First-principles data

* ordered Hf$_{0.5}$Zr$_{0.5}$O$_{2}$ (space group Pc, No. 7), yttrium–tungsten complex (YZr–WHf), polar orthorhombic phase, Hf and Zr in alternate (001) planes, charge -1, spin 1, about C1 symmetry, nucleus: W with 7 O at 1.96 to 2.28 Å, part of the defect and with the most spin: HSE06 (remark: transition-metal guests' couplings missed their lab check; the orbital term is left out, and may be large; the isotropic part lacks core polarization; in a test radical the isotropic part was over 25% off the all-electron value) axial ¹⁸³W hyperfine coupling b (A∥ = a + 2b) 9.71 MHz
* monoclinic hafnium oxide (space group P2$_{1}$/c, No. 14), vacancy–tungsten complex (VO–WHf), charge 0, spin 1, on the O site with 4 Hf at a mean 2.20 Å, about C1 symmetry, nucleus: W with 6 O at 2.06 to 2.19 Å, part of the defect and with the most spin: PBEsol on HSE06 geometries (remark: transition-metal guests' couplings missed their lab check; the orbital term is left out, and may be large; the isotropic part lacks core polarization) axial ¹⁸³W hyperfine coupling b (A∥ = a + 2b) 8.53 MHz